Simulation summary

| Compound | Theory | Distance between the Hf and Cl atoms of the reacting bond in the first reactant [Å] | Mayer bond index for the Hf-Cl bond that reacts in the first reactant | q(Hf) (Hirshfeld, reactant 1) [e] | R_H–I (reacting bond in reactant 2) [Å] | Second-reactant Mayer bond order for the H–I bond that undergoes reaction |
|---|---|---|---|---|---|---|
| gas-phase formation of HfCl₂I₂ and HCl from HfCl₃I and HI by protonolysis | ωB97X-D3(BJ) | 2.31 | 1.18 | 0.59 | 1.61 | 0.99 |